We ran ωB97M-V//r2SCAN+rVV10 on the reaction O-SiMe3* + [AlMe2(OiPr)]2 → O-Al2Me3(OiPr)2* + SiMe4 (inhibitor's displacement; following O-H* + SiMe3(NMe2) → O-SiMe3* + HNMe2; the grafted Si is bonded to one O of the surface) on hydroxylated α-Al2O3 substrate, (0001) face, bridging OH site density 15.3 nm⁻² (in-plane supercell area 1.37 nm²) (remark: not checked against measurements) and found that its Ea from the adsorbed state is 4.06 eV, its transition-state energy relative to the separated reactants is 2.95 eV, its barrier for the back reaction of the adsorbed products is 4.47 eV and its max(Ej − Ei) over all states i and later states j of the reaction path, including the desorbed state is 4.06 eV.
When the reaction O-Ni(iPr-amd)* + H2O + H2O → O-Ni(OH)* + HiPr-amd + H2O (co-reactant's ligand exchange; following O-H* + Ni(iPr-amd)2 → O-Ni(iPr-amd)* + HiPr-amd; the grafted Ni is bonded to one O and one OH of the surface; iPr-amd = N,N'-diisopropylacetamidinato) on α-cristobalite SiO2(101) with 4.9 single silanols per nm² (1.63 nm² cell) is calculated with rev-vdW-DF2//r2SCAN+rVV10 (remark: r2SCAN+rVV10 missed its lab check on barriers; a higher saddle may lie on the way; a spin crossing wasn't calculated; the reference surface isn't in its lowest form; the reference surface relaxed to a lower form), the Ea from the adsorbed state is 1.27 eV, the transition-state energy relative to the separated reactants is -0.37 eV, the barrier for the back reaction of the adsorbed products is 0.36 eV and the max(Ej − Ei) over all states i and later states j of the reaction path, including the desorbed state is 2.64 eV.
We ran ωB97M-V//r2SCAN+rVV10 on the ligand transfer F* + HBr → Br* + HF, which hands Br to a top Hf atom (originally bonded to 5 F and 3 O) on F-terminated m-HfO2(-111) (18.3 F nm⁻²) (1.31 nm² slab cell) (remark: r2SCAN+rVV10 missed its lab check on barriers; a higher saddle may lie on the way; a lower path may exist; a surface atom is also pulled from its site; the saddle covers only part of the step; the starting site has a lower form; the surface is metastable, as it has a lower form) and found that its Ea from the adsorbed state is 1.17 eV and its transition-state energy relative to the separated reactants is 0.78 eV.
When the reaction N-H* + CoCp(CO)2 → N-Co(CO)2* + CpH (first ligand exchange) on β-Si3N4(0001) with 6.0 NH2 and 6.0 NH per nm² (1.50 nm² cell) is calculated with r2SCAN+rVV10 (remark: this method missed its lab check on barriers), the Ea from the adsorbed state is 2.16 eV, the transition-state energy relative to the separated reactants is 1.59 eV and the barrier for the back reaction of the adsorbed products is 0.37 eV.
We ran ωB97M-V//r2SCAN+rVV10 with a CCSD(T) cluster correction on the reaction H(g) + CH3* → CH4(g) (abstraction by a radical) at a surface C atom on otherwise hydrogen-terminated diamond(111) (H on an adjacent C, 0.88 nm² surface cell) (remark: r2SCAN+rVV10 missed its lab check on barriers) and found that its Ea from the adsorbed state is 1.35 eV, its transition-state energy relative to the separated reactants is 1.33 eV and its barrier for the back reaction of the adsorbed products is 2.42 eV.
We ran r2SCAN+rVV10 on the etch step (*GeH)(*Si)2Si(OH) + H2O(g) → (*GeH)(*Si)Si(OH)2 + *SiH (H2O breaking the Si-Si back bond) on Si0.5Ge0.5(100) with Si–Ge dimers carrying OH on Si and H on Ge, on alternate sides of the row (Si site with starting neighbours O 1.66 Å, Si 2.35 Å, Si 2.37 Å, Ge 2.47 Å, cell area 1.22 nm²) (remark: this method missed its lab check on barriers; one random arrangement of the alloy) and found that its Ea from the adsorbed state is 1.65 eV, its transition-state energy relative to the separated reactants is 0.98 eV and its reverse barrier is 1.60 eV.
We ran HSE06-D3(BJ)//r2SCAN+rVV10 with a CCSD(T) cluster correction on the etch step (*Ge)(*GeH)2GeH + I(g) → (*Ge)(*GeH)2Ge• + HI(g) (I• taking H) on H/Ge(110) at a coverage of one H on every top-layer Ge atom (A_cell = 1.36 nm²) (remark: this method missed its lab check on barriers; a barrierless path may exist; a lower path may exist; no saddle was found; semilocal DFT tends to lower or remove radicals' barriers) and found that its Ea (from the adsorbed state) is 0.31 eV.
When the etch step (*Si)3SiCl + H2O(g) → (*Si)2SiCl(OH) + *SiH (H2O breaking the Si-Si back bond) on Cl/Si(111) at a coverage of one Cl on every top-layer Si atom (A_cell = 1.15 nm²) is calculated with rev-vdW-DF2//r2SCAN+rVV10 (remark: r2SCAN+rVV10 missed its lab check on barriers), the Ea (from the adsorbed state) is 2.16 eV, the transition-state energy relative to the separated reactants is 2.06 eV, the reverse barrier is 1.61 eV and the ΔE‡_overall (maximum of Ej − Ei with state j after state i) is 2.16 eV.
We ran r2SCAN+rVV10 on the reaction La-O + H2O → La-OH + H-O of one molecule with one La-O bond in amorphous La2O3 (at one 2.34 Å bond picked as typical, with the attacked La bonded to 7 O, and the leaving O to 4 La at angles of 96°, 102° and 102° to the bond) (remark: barely checked against measurements; a learned potential made the glass; other bonds change too; probably about 0.2 eV too low, to judge by coupled cluster on molecules; the search is unsure in glasses with a metal; next to no barrier is left with zero-point energy; the attacked bond doesn't fully break) and found that its barrier height from the molecule's lowest-energy configuration adjacent to the bond is 0.04 eV.
We ran rev-vdW-DF2//r2SCAN+rVV10 on the reaction O-H* + Ti(OiPr)4 → O-Ti(OiPr)3* + iPrOH (first ligand exchange) on hydroxylated monoclinic ZrO2(-111), with 2.3 terminal OH, 2.3 bridging OH and 2.3 H2O per nm² (1.33 nm² cell) (remark: r2SCAN+rVV10 missed its lab check on barriers) and found that its Ea from the adsorbed state is 0.67 eV, its transition-state energy relative to the separated reactants is -1.36 eV and its barrier for the back reaction of the adsorbed products is 0.09 eV.
We ran HSE06-D3(BJ)//r2SCAN+rVV10 on the reaction SiHCl3(g) → SiCl3* + H* (dissociative adsorption; SiCl3 goes to the Sn atom and H to the Ge atom) at the two atoms of one dimer (bare Ge and bare Sn) on otherwise H-covered Ge(001)-2×1 (2.56 nm² cell) (remark: r2SCAN+rVV10 missed its lab check on barriers) and found that its Ea from the adsorbed state is 0.89 eV, its transition-state energy relative to the separated reactants is 0.26 eV, its reverse barrier is 2.00 eV and its overall barrier height, largest energy difference between any state and a later, higher one is 0.89 eV.
We ran rev-vdW-DF2//r2SCAN+rVV10 on the reaction O-H* + Ta(NMe2)5 → O-Ta(NMe2)4* + HNMe2 (first ligand exchange) on amorphous InGaZnO4 with 6.9 OH/nm² (in-plane supercell area 1.16 nm²) (remark: r2SCAN+rVV10 missed its lab check on barriers; a barrierless path may exist; crowded by its periodic images; one patch of a glass that a learned potential made; the saddle may be that of another motion) and found that its activation energy referenced to an intermediate is 0.30 eV and its transition-state energy relative to the separated reactants is -1.36 eV.
When the reaction Sb(CH3)3(g) → Sb(CH3)2* + CH3* (dissociative adsorption; Sb(CH3)2 goes to the P atom and CH3 to the In atom) at two top atoms that face each other across a trough (bare In and bare P) on bare InP (110) surface (A_cell = 1.47 nm²) is calculated with r2SCAN+rVV10 (remark: this method missed its lab check on barriers), the activation energy Ea measured from the adsorbed state is 1.16 eV, the transition-state energy relative to the separated reactants is 0.05 eV and the reverse barrier is 0.72 eV.
We ran HSE06-D3(BJ)//r2SCAN+rVV10 on the reaction AlCH3(g) + H* → AlH(CH3)* (insertion in a surface bond) at a surface N atom on H-covered (000-1) surface of GaN (3/4 ML H, 1.05 nm² supercell) (remark: not checked against measurements) and found that its Ea from the adsorbed state is 1.02 eV, its transition-state energy relative to the separated reactants is -0.83 eV and its reverse barrier is 2.15 eV.
When the ligand transfer F* + BCl3 → Cl* + BFCl2, which hands Cl to a top Al atom (originally bonded to 5 F; already with 1 Cl in place of as many F) on α-AlF3(01-12) at its fivefold-coordinated site (1.92 nm² slab cell) is calculated with RPBE//r2SCAN+rVV10 (remark: r2SCAN+rVV10 missed its lab check on barriers; no saddle was found; other bonds change too; the ligand ends on another atom), the Ea from the adsorbed state is -0.63 eV.
When the etch step *GaCl + Cl2(g) → *GaCl-Cl + Cl (on 1 As), where Cl is shared with Ga (Cl2 splitting its Cl-Cl bond; once the site has reacted with 1 Cl2) on pristine GaAs(110) (A_cell = 1.35 nm²) is calculated with HSE06-D3(BJ)//r2SCAN+rVV10 (remark: not checked against measurements; a barrierless path may exist; a higher saddle may lie on the way; a lower path may exist; the molecule first splits at other atoms; the saddle covers only a later part of the step), the energy barrier measured from the path's initial state is 0.89 eV and the transition-state energy relative to the separated reactants is -1.94 eV.
We ran r2SCAN+rVV10 on the reaction N-H* + N-Ga(NH2)2* → (N)2Ga(NH2)* + NH3 (condensation; following N-H* + GaMe3 → N-GaMe2* + CH4 and then N-GaMe2* + NH3 → N-GaMe(NH2)* + CH4 and then N-GaMe(NH2)* + NH3 → N-Ga(NH2)2* + CH4; the grafted Ga is bonded to one N and one NH2 of the surface) on AlN(10-10) with NH2 on every surface Al and H on every surface N, one per atom (in-plane supercell area 0.93 nm²) (remark: not checked against measurements) and found that its Ea is 0.84 eV, its barrier for the back reaction of the adsorbed products is 0.39 eV and its max(Ej − Ei) over all states i and later states j of the reaction path, including the desorbed state is 1.98 eV.
When the reaction O-H* + Ti(NMe2)4 → O-Ti(NMe2)3* + HNMe2 (first ligand exchange) on hydroxylated Y2O3 (bixbyite) (111), 3.1 bridging OH/nm^2 (in-plane supercell area 1.94 nm²) is calculated with RPBE//r2SCAN+rVV10 (remark: r2SCAN+rVV10 missed its lab check on barriers; a higher saddle may lie on the way; other bonds change too), the Ea from the adsorbed state is 0.84 eV and the max(Ej − Ei) over all states i and later states j of the reaction path, including the desorbed state is 1.59 eV.
We ran rev-vdW-DF2//r2SCAN+rVV10 on the etch step *RuOCl2 + *Cl → RuOCl3(g) (the Ru is an adatom, and takes Cl from the terrace) on Ru(10-10) with 1.1 Cl/nm² on the terrace (0.92 nm² slab cell) (remark: not checked against measurements; its electronic state is in doubt; r2SCAN+rVV10's magnetism here may be an artefact) and found that its Ea is 0.54 eV and its ETS − E_products(ads) is 0.11 eV.
We ran r2SCAN on r2SCAN+rVV10 geometries on the reaction Si-OH + CH3OH → Si-OCH3 + H2O of one molecule with one Si-OH bond in OH-containing amorphous SiO2 (OH/Si molar ratio 1/6, cell composition Si36O75H6) (bond with min. ETS among those tested) (remark: barely checked against measurements; the glass is a bond-switching model; probably about 0.2 eV too low, to judge by coupled cluster on molecules) and found that its barrier height from the molecule's lowest-energy configuration adjacent to the bond is 0.92 eV.
When the reaction Al-O + H2 → Al-H + H-O of one molecule with one Al-O bond in amorphous-phase Zr2Al2O7 (at one typical 1.73 Å bond of the attacked AlO4 unit, leaving O shared by 2 Al and 1 Zr, its other bonds at 117° and 130° to this one) is calculated with rev-vdW-DF2 on r2SCAN+rVV10 geometries (remark: barely checked against measurements; a learned potential made the glass; other bonds change too; probably about 0.2 eV too low, to judge by coupled cluster on molecules; the search is unsure in glasses with a metal; includes the molecule's move from another atom, where it may react more easily; the attacked bond doesn't fully break), the barrier height from the molecule's lowest-energy configuration adjacent to the bond is 0.96 eV.
When the reaction TiCl4 → TiCl3* + Cl* (dissociative adsorption) on monolayer MoS2, with one top S in 16 missing (in-plane supercell area 1.40 nm²) is calculated with rev-vdW-DF2//r2SCAN+rVV10 (remark: r2SCAN+rVV10 missed its lab check on barriers; a spin crossing wasn't calculated; its electronic state is in doubt; the saddle may be that of another motion), the Ea from the adsorbed state is 0.89 eV, the transition-state energy relative to the separated reactants is 0.45 eV, the reverse barrier is 0.01 eV and the overall barrier height, largest energy difference between any state and a later, higher one is 0.89 eV.